conversion of adsorbed CH3CH2I to adsorbed C2H5 plus adsorbed iodine on Ir(111) covered beforehand by 1.9 hfac per nm², 1.61 nm² cell, hfac: hexafluoroacetylacetonate by optB88-vdW//rev-vdW-DF2 (remark: not checked against measurements) -> ΔrE for separately adsorbed species -1.04 eV
gaseous In(NMe2)2, name: bis(dimethylamido)indium by G0W0@ωB97X-D3(BJ)//ωB97X-D3(BJ) (remark: not checked against measurements) -> ionisation energy of occupied level 1, counted from the highest, degenerate levels grouped 7.3 eV, ionisation energy of occupied level 2, counted from the highest, degenerate levels grouped 7.8 eV, ionisation energy of occupied level 3, counted from the highest, degenerate levels grouped 8.4 eV, ionisation energy of occupied level 4, counted from the highest, degenerate levels grouped 10.3 eV, ionisation energy of occupied level 5, counted from the highest, degenerate levels grouped 10.6 eV, ionisation energy of occupied level 6, counted from the highest, degenerate levels grouped 12.0 eV